formula, space group, case, method, result
Ta6Al7, R-3m, -2% uniaxial strain along [11-20], optPBE-vdW, density of states N(E) averaged over approximately EF ± 0.4 eV 0.602 states/eV per atom; energy relative to the unstrained structure 5.160 meV per atom; longitudinal stress in uniaxial tension (+) or compression (−) -5.166 GPa
HfTaNb₂O₈ (hafnium tantalum niobium oxide), C2/m, -, MS-PBEl, density of states N(E) averaged over approximately EF ± 0.4 eV 0.498 states/eV per atom
BaO₉Sb₇, P4/mmm, -, HSE, density of states N(E) averaged over approximately EF ± 0.4 eV 0.118 states/eV per atom
GeSc2S4, Fmmm, -, r²SCAN, density of states N(E) averaged over approximately EF ± 0.4 eV 0.204 states/eV per atom; total energy with respect to the I4̄m2-ordered phase 53.88 meV per atom